r2SCAN run on hexagonal La-Pt-In compound La3Pt2In3 (P-62m), (10-10)-oriented surface, 6.7 Å thick layer finished: surface energy σ = 1.13 J/m^2
PBEsol run on L21 ScPt2In, (110)-oriented surface, 4.6 Å thick layer finished: surface energy σ = 1.24 J/m^2